Calculated properties

Within PBEsol0, TiSiC₂ [P3m1, no. 156] ((0001)-plane biaxial strain: +3%) is found to have a computed bandgap energy of 2.15 eV.

Within mBJ, Y2ScGaN4 [R-3m] (-1.5% uniaxial strain along [1-100]) (remark: doubtful) is found to have a conduction-band effective mass of 0.44 m₀.